Simulation summary

We ran rev-vdW-DF2 on ScGe2SbTe5 (P3m1) (uniaxial ε_[1-100] = +1.6%, ε⊥ = 0) and found that its mean nearest-neighbor separation is 2.931 Å, its shortest Sb–neighbor distance in the first coordination shell is 2.974 Å and its longest center-to-vertex distance in the Sb coordination polyhedron is 3.277 Å.

We ran PBE+D3(BJ) on TaSnSe4 (P-3m1) (constrained to the VSnSe4 lattice) and found that its mean nearest-neighbor separation is 2.649 Å and its mean distance d_avg of the 6 nearest atoms from the Ta site is 2.626 Å.

We ran DFT (PBEsol) on Al2PAs (R3m) (+2.4% shear strain between [0001] and [1-100]) and found that its mean nearest-neighbor separation is 2.391 Å, its shortest P–neighbor distance in the first coordination shell is 2.371 Å and its longest center-to-vertex distance in the P coordination polyhedron is 2.403 Å.

We ran DFT (PBE) on ScPt3 (Pm-3m) (on the lattice of ScGa3) and found that its mean nearest-neighbor separation is 2.914 Å and its mean distance d_avg of the 12 nearest atoms from the Pt site is 2.914 Å.

We ran DFT (PBEsol) on Sn3GeSi2N8 (Pm) (+3% biaxial strain in the (001) plane, other dimensions held) and found that its mean nearest-neighbor separation is 1.856 Å, its shortest Sn–neighbor distance in the first coordination shell is 2.002 Å and its longest center-to-vertex distance in the Sn coordination polyhedron is 2.099 Å.

We ran r2SCAN+D3(BJ) on ordered InSe0.75S0.25 (P3m1) and found that its mean nearest-neighbor separation is 2.614 Å, its cell parameter a is 3.984 Å, its unit-cell parameter c is 33.51 Å and its mean distance d_avg of the 4 nearest atoms from the In site is 2.657 Å.

When Na2BiVO6 (R3) (constrained to the Na2BiNbO6 lattice) is calculated with DFT (PBEsol), the mean nearest-neighbor separation is 1.999 Å and the mean distance d_avg of the 6 nearest atoms from the V site is 1.927 Å.

When an ultrathin sheet of Hf4SnSe10 is calculated with DFT (PBEsol), the mean nearest-neighbor separation is 2.643 Å, the thickness d from the bottommost to the topmost atom is 3.515 Å, the cell parameter a is 3.726 Å, the unit cell dimension b is 32.40 Å and the mean distance d_avg of the 6 nearest atoms from the Sn site is 2.713 Å.

When ZrC2 (I4_1/amd) (constrained to the ZrO2 lattice) is calculated with DFT (PBE), the mean nearest-neighbor separation is 2.072 Å and the mean distance d_avg of the 3 nearest atoms from the C site is 2.120 Å.

When AgFeC2O6 (R-3) (uniaxial ε_[0001] = -3%, ε⊥ = 0) is calculated with DFT (PBE) (remark: not the ground state), the mean nearest-neighbor separation is 1.485 Å, the shortest Fe–neighbor distance in the first coordination shell is 2.041 Å and the longest center-to-vertex distance in the Fe coordination polyhedron is 2.041 Å.

We ran DFT (PBE) on ordered Ge0.25Si0.75O2 (Cmmm) (ε_biax = +3% in the (010) plane, all other strains zero) and found that its mean nearest-neighbor separation is 1.826 Å, its shortest Ge–neighbor distance in the first coordination shell is 1.919 Å and its longest center-to-vertex distance in the Ge coordination polyhedron is 1.930 Å.

When Cs2LiSbBr6 (Amm2) (+0.75% shear strain between [001] and [100]) is calculated with DFT (PBE), the mean nearest-neighbor separation is 2.924 Å, the shortest Li–neighbor distance in the first coordination shell is 2.788 Å and the longest center-to-vertex distance in the Li coordination polyhedron is 3.222 Å.

When Al3PAs2 (P3m1) (constrained to the Ga3PAs2 lattice) is calculated with DFT (PBEsol), the mean nearest-neighbor separation is 2.402 Å and the mean distance d_avg of the 4 nearest atoms from the Al site is 2.419 Å.

We ran r2SCAN+D3(BJ) on orthorhombic WTe2 (ε_biax = -3.6% in the (001) plane, all other strains zero) and found that its mean nearest-neighbor separation is 2.718 Å, its shortest Te–neighbor distance in the first coordination shell is 2.697 Å and its longest center-to-vertex distance in the Te coordination polyhedron is 2.779 Å.

When Ta2SbAsS10 (Pm) (at 10 GPa) is calculated with DFT (PBE) (remark: doubtful: the result may have an error that comes from the set-up or the analysis), the mean nearest-neighbor separation is 2.347 Å and the average S-site bond length (first coordination sphere) is 2.418 Å.

We ran DFT (PBEsol) on MnCoPdNi (Pmm2) (+2% biaxial strain in the (010) plane, other dimensions held) and found that its mean nearest-neighbor separation is 2.489 Å, its shortest Mn–neighbor distance in the first coordination shell is 2.445 Å and its longest center-to-vertex distance in the Mn coordination polyhedron is 2.859 Å.